Simulation summary

Q: What does harmonic transition-state theory on optB88-vdW//rev-vdW-DF2 give for the dissociation of adsorbed HCOOH into adsorbed COOH and H on CH3-precovered Ru(0001) (5.9 CH3 per nm²) (supercell area of 1.02 nm²) (remark: the same calculation in rev-vdW-DF2 missed its lab check on clean surfaces' barriers)?
A: The log10(kf/s⁻¹) at 200 °C is 8.2, the log10(kf/s⁻¹) at 300 °C is 8.9, the log10(kf/s⁻¹) at 400 °C is 9.4 and the log10 of the backward rate constant in site⁻¹ s⁻¹ at 300 °C and unit coverages is 1.6.

Q: What does harmonic transition-state theory on r2SCAN+rVV10//rev-vdW-DF2 give for the reaction AlF* → Al* + F* on Rh(100) (remark: the same calculation in rev-vdW-DF2 missed its lab check on barriers)?
A: The log10(kf/s⁻¹) at 200 °C is -10.0, the log10(kf/s⁻¹) at 300 °C is -6.1, the log10(kf/s⁻¹) at 400 °C is -3.3, the log10 of the backward rate constant in site⁻¹ s⁻¹ at 300 °C and unit coverages is 8.3 and the log10 of the reactive sticking probability at 300 °C is 0.0.

Q: What does harmonic transition-state theory on rev-vdW-DF2 give for N2O* dissociation to N2* + O* on O/Ir(111) with an initial coverage of 9.7 O atoms/nm² (supercell area of 1.03 nm²) (remark: this method missed its lab check on clean surfaces' barriers; the layer rearranges into a higher form than its reference, and a lower one may exist; the search may have missed a lower arrangement of the layer)?
A: The log10(kf/s⁻¹) at 200 °C is 3.3, the log10(kf/s⁻¹) at 300 °C is 4.5, the log10(kf/s⁻¹) at 400 °C is 5.4, the log10 of the backward rate constant in site⁻¹ s⁻¹ at 300 °C and unit coverages is -5.2 and the log10 of the reactive uptake coefficient at 300 °C, excluding site blocking by the layer is -8.0.